Calculated properties

| Formula | Space group | Functional | Remark | Formation energy referenced to the P42/mmc phases of PdO and NiO [meV atom⁻¹] |
|---|---|---|---|---|
| NiPdO2 | I4122, no. 98 | SCAN+rVV10 | doubtful: it includes the strain energy of another functional's geometry | 24.38 |